Simulation summary

crystal & symmetry & method & average volume per atom [Å³ per atom] \\
\hline
Ga$_{3}$Cr$_{4}$V$_{2}$N$_{3}$ & I4mm & DFT (r2SCAN) & 11.9 \\
Cr2NbO6 & Pc & r²SCAN+U & 10.4 \\
Ga$_{3}$AuO$_{6}$ & Pmna & DFT (r2SCAN) & 11.8 \\
In$_{2}$FeSiSe$_{6}$ & P$\bar{1}$ & r²SCAN+rVV10 & 24.4 \\
ordered LaMn$_{2}$Ge$_{0.5}$Si$_{0.5}$C & Amm2 & DFT (r2SCAN) & 16.5 \\
TiGe$_{2}$N$_{4}$ & R$\bar{3}$m & DFT (r2SCAN) & 11.8 \\
Fe5N & Pbam & DFT (r2SCAN) & 11.1 \\
ScCaCF & R$\bar{3}$m & DFT (r2SCAN) & 15.3 \\